Computed values

1. Fe5NiPt6 (Immm, orthorhombic): PBEsol (remark: not the ground state) net spin moment 1.45 Bohr magnetons per atom
2. Ca3Fe2PbO9 (P-3m1, trigonal): HSE06 net spin moment 0.45 Bohr magnetons per atom
3. Ir2Co7Ni (P3m1), at 5 GPa: r2SCAN-L net spin moment 1.31 Bohr magnetons per atom
4. Mn3P (I-4, tetragonal), under uniaxial strain of +0.8% in the [001] direction: HSE06 net spin moment 2.26 Bohr magnetons per atom